Simulation summary

## low-density amorphous InGaZnO₄ (4.75 g/cm³), O atom (bonded to 2 In, 1 Ga and 1 Zn; 1.92 Å from the defect) at interstitial H (charge +1; as a hydroxyl; nearest metals Zn at 2.3 Å, Zn at 2.4 Å, In at 2.6 Å, Zn at 2.7 Å and Ga at 2.9 Å)
LAK on r²SCAN geometries results
remark: such values missed their lab check; a learned potential made the glass
quadrupole coupling C_Q of ¹⁷O: 3.12 MHz